1. AgAuTa2S6 (C2/m): r²SCAN energy of mixing from AgTaS3 and AuTaS3 in the Cmcm structure -4.895 meV/atom